pristine Rh(111), surface Rh atom (bonded to 9 Rh, and to C of the adsorbate; 0.1 Å above the adsorbate-free surface's top heavy atom) beside the adsorbed product of the step Me* → CH2* + H* (earlier: Me is adsorbed alone), at a coverage of 1.01/nm² / r2SCAN ΔSCF on r2SCAN+rVV10 geometries (remark: the product may have lower forms) / core-level Rh 3d5/2 binding energy (from the Fermi level, calibrated to one measured line) 307.11 eV / core-level Rh 3d5/2 binding-energy shift (relative to the substrate's own line) -0.11 eV / initial-state part of the Rh 3d5/2 shift (relative to the substrate's own line) -0.27 eV / final-state (screening) part of the Rh 3d5/2 shift (relative to the substrate's own line) 0.16 eV
amorphous Ga-Zn oxide (Ga:Zn = 1:2), Ga atom (neighbours O at 1.86, 1.88, 1.88 and 1.92 Å; nearest metal Zn at 2.80 Å; 4.9 Å from the defect) at an O vacancy holding one H (charge 0; as H on metal; the missing O was bonded to 3 Ga; nearest metals Ga at 1.7 Å, Ga at 1.9 Å, Ga at 2.3 Å, Zn at 3.4 Å and Zn at 3.7 Å) / DFT (r2SCAN) (remark: not checked against measurements; a learned potential made the glass; it may ionize in a larger cell; this method's Ga and In couplings were 30 to 70% too small in two measured radicals; the isotropic part lacks core polarization; this form is never the stable one in HSE06) / isotropic ⁶⁹Ga hyperfine coupling 193 MHz / principal ⁶⁹Ga hyperfine value (smallest in size) 189 MHz / principal ⁶⁹Ga hyperfine value (middle in size) 190 MHz / principal ⁶⁹Ga hyperfine value (largest in size) 201 MHz
ZnO (space group P63mc) with 1.39% Ti occupancy of the Zn sites (5.9×10²⁰ Ti atoms per cm³), periodic charge-neutral doping, pristine r2SCAN lattice constants, SOC not included / DFT (r2SCAN) (remark: not checked against measurements) / mean energy of the second-lowest Ti d level in the conduction band (above the valence band edge) 3.84 eV / bottom of the second-lowest Ti d level in the conduction band (above the valence band edge) 3.61 eV / top of the second-lowest Ti d level in the conduction band (above the valence band edge) 4.09 eV / filling of the second-lowest Ti d level in the conduction band 0.0 % / share on Ti of the second-lowest Ti d level in the conduction band 46 %
Ga2O3 in non-crystalline form, one triplet O2 molecule, at one cell's bottleneck, in a ring of 6 Ga and 6 O atoms, centred 1.56 Å from the nearest atom of the undisturbed glass, closest contact O to O 2.32 Å, at the transition state / r2SCAN+rVV10 (remark: a learned potential made the glass; bonds of the glass change; the search can miss sites where the gas takes an electron or reacts) / harmonic wavenumber of the guest with the glass held still (highest mode) 1470 cm-1 / harmonic wavenumber of the guest with the glass held still (2nd highest mode) 320 cm-1 / harmonic wavenumber of the guest with the glass held still (3rd highest mode) 290 cm-1 / harmonic wavenumber of the guest with the glass held still (4th highest mode) 190 cm-1 / harmonic wavenumber of the guest with the glass held still (5th highest mode) 130 cm-1
(101)-oriented alpha-cristobalite SiO2 with 4.9 Q3 Si-OH surface sites per nm², band of the Si-O stretch of OH bonded to Si (mixed with the bend of OH bonded to Si; motion of the slab's own bonds; 5 modes per cell) at the reacting site before the step O-H* + Hf(NEtMe)4 → O-Hf(NEtMe)3* + HNEtMe, cell area 1.6 nm² / rev-vdW-DF2 (remark: not checked against measurements) / infrared intensity (per cell, field normal to the surface) 320 km/mol
magnesium monoxide, Sc–B complex (ScMg–BMg), charge -1, spin 1/2, about Cs symmetry, nucleus: O with 5 Mg at 1.98 to 2.06 Å, 3.23 Å from the atom with the most spin / DD-PBE0 on HSE06 geometries / isotropic ¹⁷O hyperfine coupling a -12.8 MHz / axial ¹⁷O hyperfine coupling b (A∥ = a + 2b) -2.06 MHz / quadrupole coupling eQVzz/h of ¹⁷O 1.57 MHz / net spin on the atom (in its Voronoi cell) 0.019 electrons
(10-14) facet of MgCl2, reaction Mg(SCH3)* + Cl* + CH3SH(g) → Mg(SCH3)2* + HCl(g) at a top Mg atom (originally bonded to 5 Cl), 1.56 nm² surface cell / r2SCAN+rVV10 (remark: not checked against measurements) / reaction energy of the ligand's uptake 0.69 eV
amorphous In-Zn oxide (In:Zn = 2:1), In atom (bonded to 5 O; to 6 O without the defect; 2.37 Å from the defect) at an O vacancy (charge +2; the missing O was bonded to 4 In; nearest metals In at 2.4 Å, In at 2.4 Å, In at 2.7 Å, In at 2.9 Å and Zn at 3.6 Å) / DFT (r2SCAN) (remark: such values missed their lab check, which had only other elements; a learned potential made the glass) / quadrupole coupling C_Q of ¹¹⁵In -210 MHz / field-gradient asymmetry η 0.36